Relaxed structures from a DFT study of the ligand transfer F* + In(CH3)3 → CH3* + InF(CH3)2, which hands CH3 to a top Hf atom (originally bonded to 6 F) on HfF4(100)

They can include metastable forms and reference structures, such as a clean host or a free molecule. Learned potentials proposed many of the starting structures, and made any amorphous part.

A slab (CF127H3Hf32), relaxed in r2SCAN+rVV10 with the first 54 atoms held:
163
Lattice="12.5099 0 0 -3.1301 12.1119 0 0 0 30" pbc="T T F"
F 6.862 3.337 6
F -0.847 4.198 6.009
F -0.958 9.393 6
F 3.844 10.254 6.009
F 12.185 1.041 6.611
F 3.534 3.062 6.595
F 4.365 7.097 6.611
F 8.224 9.118 6.595
F 9.27 5.714 6.898
F 1.45 11.769 6.898
F 7.005 0.626 7.086
F -0.815 6.682 7.086
F 9.272 3.13 7.294
F 1.452 9.186 7.294
Hf 7.364 2.529 7.61
Hf 10.753 4.718 7.566
Hf -0.456 8.585 7.61
Hf 2.933 10.774 7.566
F 1.586 2.205 8.095
F 6.276 8.261 8.095
F 4.196 5.037 8.199
F 8.885 11.093 8.199
F 5.468 2.561 8.308
F 10.158 8.617 8.308
F 11.482 2.902 8.389
F 3.661 8.958 8.389
Hf -0.117 1.059 8.47
Hf 3.429 3.119 8.461
Hf 4.573 7.115 8.47
Hf 8.118 9.175 8.461
F 7.421 4.031 8.985
F -0.319 5.206 9.028
F -0.399 10.087 8.985
F 4.371 11.262 9.028
F 1.973 4.347 9.243
F 6.662 10.404 9.243
F 10.512 0.708 9.254
F 3.602 1.217 9.28
F 8.157 1.512 9.276
F 6.129 6.044 9.302
F 2.691 6.764 9.254
F 8.292 7.274 9.28
F 0.337 7.568 9.277
F -1.691 12.1 9.302
F 9.638 5.04 9.384
F 1.818 11.096 9.384
F 0.243 1.979 10.409
F 4.248 3.604 10.396
Hf 7.881 5.522 10.368
Hf 1.084 5.927 10.354
F 4.932 8.034 10.409
F 8.938 9.661 10.396
Hf 0.06 11.578 10.368
Hf 5.774 11.983 10.354
F 7.156 0.321 11.411
F 8.664 3.904 11.45
F 6.286 4.599 11.41
F 2.777 5.397 11.416
F -0.666 6.361 11.405
F -1.534 10.657 11.41
F 7.468 11.456 11.415
F 4.668 0.392 11.498
F 2.291 0.925 11.52
F 9.432 1.507 11.527
F 0.61 4.202 11.454
F 9.349 6.446 11.506
F 6.977 6.978 11.522
F 1.622 7.566 11.522
F 0.842 9.978 11.476
F 5.298 10.261 11.456
F 0.005 0.389 12.34
Hf 0.915 2.273 12.333
Hf 4.385 4.428 12.312
F 4.687 6.448 12.342
Hf 5.604 8.326 12.334
Hf 9.075 10.484 12.308
F 2.786 3.083 12.373
F 7.472 9.14 12.366
F 5.17 2.57 12.741
F 11.427 2.568 12.716
F 3.604 8.634 12.712
F 9.859 8.631 12.723
Hf 5.961 0.708 13.11
F 7.553 2.07 13.139
Hf 9.433 2.873 13.124
F 10.351 4.754 13.055
Hf 10.653 6.772 13.107
F -0.266 8.125 13.073
Hf 1.612 8.924 13.136
F 2.506 10.812 13.089
F 0.897 3.62 13.936
F 5.696 4.765 13.913
F -0.217 5.787 13.939
F 5.592 9.655 13.945
F -2.113 10.818 13.918
F 4.496 11.821 13.9
F 3.991 0.514 13.964
F 9.749 0.99 14.033
F 1.592 1.225 14.037
F 8.101 4.23 13.961
F 3.174 4.919 13.975
F 8.735 6.601 14.009
F 1.911 7.047 14.036
F 6.291 7.264 14.036
F 7.871 10.969 13.972
F 0.268 10.214 14.059
F 10.167 3.221 15.046
F -1.717 7.534 15.026
F 6.055 1.359 15.051
Hf 1.426 5.268 15.078
Hf 7.161 5.682 15.084
F 2.386 9.261 15.056
Hf 6.118 11.324 15.066
Hf -0.67 11.751 15.087
F 8.303 0.768 16.133
F 2.323 3.689 16.063
F 6.792 3.831 16.083
F 7.024 9.747 16.054
F -0.172 4.427 16.16
F 8.878 5.206 16.222
F 5.461 5.894 16.219
F 0.49 6.824 16.164
F -1.082 10.007 16.22
F 4.518 10.481 16.162
F 1.097 11.301 16.195
F -2.452 12.077 16.152
F 2.811 1.179 16.411
F 2.773 6.095 16.444
F 7.514 7.248 16.394
F 10.572 0.029 16.458
Hf 6.883 2 16.978
Hf 10.455 4.119 16.985
Hf -0.941 8.076 16.968
Hf 2.631 10.192 16.982
F 11.509 2.288 17.129
F 4.872 2.43 17.053
F 9.562 8.495 17.068
F 3.646 8.352 17.199
F 0.964 8.969 17.231
F 8.809 2.879 17.275
F 10.867 6.137 17.318
F 6.208 0.073 17.386
Hf 12.016 0.461 17.828
Hf 2.928 2.692 17.873
Hf 4.181 6.528 17.85
Hf 7.612 8.749 17.866
F 4.068 4.512 18.125
F 8.79 10.577 18.145
F 5.934 7.38 18.323
F 1.261 1.275 18.355
F 6.291 9.954 18.54
F 1.578 3.862 18.555
F 6.832 2.259 18.833
F -0.949 8.229 18.836
F 10.567 4.051 18.852
F 2.661 10.107 18.857
F 11.112 0.75 19.442
F 3.652 1.942 19.437
F 8.327 7.994 19.432
H 2.286 6.218 19.795
C 3.265 6.716 19.793
H 3.116 7.763 20.08
H 3.855 6.235 20.583
